Simulation summary

Calculations on trigonal BaMnTeO6(11-22) (P312) (on: cation) with r²SCAN yield an adsorption energy of CO on a metal or metalloid ion of -0.48 eV. With r2SCAN+U, we obtain for rhombohedral Mn3WO6(01-12) (R-3) (on: cation) an adsorption energy of CO on a metal or metalloid ion of -0.56 eV. With r2SCAN+U, we obtain for the (210) surface of Gd2TiO5 (Pnma) an adsorption energy of CO on a metal or metalloid ion of -0.39 eV. With r2SCAN+U, we obtain for monoclinic Fe3CrV4O16(101) (P2/m) (on: cation) an adsorption energy of CO on a metal or metalloid ion of -0.84 eV, an adsorption energy of H2O on a metal or metalloid ion of -1.47 eV and an adsorption energy of CO on a metal or metalloid ion less that of H2O of 0.63 eV. With r2SCAN+U, we obtain for the (100) surface of PdCrTiO6 (P42nm) (on: cation) an adsorption energy of CO on a metal or metalloid ion of -0.99 eV and an adsorption energy of H2O on a metal or metalloid ion of -1.70 eV.